Computed values

Calculations on the reaction C2H5S* → C2H4 + S* + H* at a full inhibitor layer of ethanethiol (bound by EtSH + OH* → C2H5S* + H2O; 3.3 per nm²) on amorphous HfO2 film surface with an areal OH density of 6.7/nm² (1.19 nm² supercell) with transition-state theory on ωB97M-V//r2SCAN+rVV10 (remark: r2SCAN+rVV10 missed its lab check on layers' densities and losses; one patch of a glass that a learned potential made; the reference surface relaxed to a lower form; with estimated vibrations) yield a log10 of the rate constant of the forward reaction in s⁻¹ (250 °C) of -9.4.